Simulation summary

Compound; Space group; Case; Functional; Volume [A^3/atom]
Bi3SbS4Te2; Pm, #6; -; r²SCAN+D3(BJ); 28
BeCd4Te5; R3m, #160; +2% [0001] uniaxial strain; DFT-PBEsol; 32